CoCrAs (P$\bar{6}$2m); DFT (LDA) (remark: not the ground state; doubtful: it includes the strain energy of another functional's geometry); formation energy: -0.08 eV per atom
YScIn4N6 (Cm); rev-vdW-DF2 (remark: doubtful: it includes the strain energy of another functional's geometry); formation energy: -0.55 eV per atom
Al$_7$P$_2$As$_5$ (R3m); DFT-r2SCAN; formation energy: -0.66 eV per atom
AlGa$_2$As$_3$ (Cm); PET-OMAD-S (machine-learned potential); formation energy: -0.35 eV per atom
FeSi (P6$_3$/mmc); DFT-PBE; formation energy: 0.25 eV per atom; vs experiment: FeSi (P213): formation enthalpy = -78.8 kJ/mol (298.15 K)
NbWFe2Ga4Ge4 (I-42m); DFT-r2SCAN (remark: not the ground state; doubtful: it includes the strain energy of another functional's geometry); formation energy: 0.03 eV per atom
SnAuNi$_2$ (Fm$\bar{3}$m); DFT-r2SCAN; formation energy: -0.08 eV per atom
51R-SiC; DFT-PBEsol; formation energy: -0.27 eV per atom; vs experiment: SiC (cubic, beta, F-43m): formation enthalpy = -65.3 kJ/mol (298.15 K)
PtNbSi (F$\bar{4}$3m); DFT-r2SCAN (remark: doubtful: it includes the strain energy of another functional's geometry); formation energy: -0.44 eV per atom
cubic WO$_3$; DFT-r2SCAN; formation energy: -2.27 eV per atom; vs experiment: formation enthalpy = -843 kJ/mol (ReO3 type)
Sc$_2$SnTe$_4$, 2D sheet; DFT-PBE; formation energy: -0.90 eV per atom
Ga2TeSe (P-6m2); PBE+D3(BJ); formation energy: -0.40 eV per atom
Fe2Ni2N (P4/mmm); DFT-PBE; formation energy: 0.00 eV per atom
CoCdSe$_2$ (R3m); DFT-r2SCAN (remark: doubtful: it includes the strain energy of another functional's geometry); formation energy: -0.40 eV per atom
NiPtGeSi (Pmn2$_1$); revPBE (remark: doubtful: it includes the strain energy of another functional's geometry); formation energy: -0.36 eV per atom
Li$_7$AgO$_4$ (R$\bar{3}$m); DFT-PBE; formation energy: -1.43 eV per atom
α-BiAsO$_4$; PBE+D3(BJ) (remark: doubtful: it includes the strain energy of another functional's geometry); formation energy: -1.37 eV per atom; vs experiment: BiAsO4 (phase not stated): formation enthalpy = -795.21 kJ/mol, or -1.3736 eV/atom (298.15 K)
Ni3In2S2 (R-3m); PET-OMat-S (machine-learned potential); formation energy: -0.42 eV per atom
Bi$_2$Sn$_2$Pb$_4$O$_{13}$ (Imm2); SevenNet-l3i5 (machine-learned potential); formation energy: -1.22 eV per atom
TiSi$_3$C$_4$ (Pmm2); PET-OMat-S (machine-learned potential) (remark: doubtful: it includes the strain energy of another functional's geometry); formation energy: 0.49 eV per atom
GaIn$_5$P$_6$ (P$\bar{4}$m2); DFT (LDA) (remark: doubtful: it includes the strain energy of another functional's geometry); formation energy: -0.23 eV per atom
Cu$_2$Ni (Fm$\bar{3}$m); PET-OMat-S (machine-learned potential); formation energy: 0.44 eV per atom
Mg$_2$HgSTe$_2$ (P3m1); PET-OMat-S (machine-learned potential); formation energy: -0.74 eV per atom
Sc$_2$MgO$_4$ (I4/mmm); rSCAN (remark: doubtful: it includes the strain energy of another functional's geometry); formation energy: -3.19 eV per atom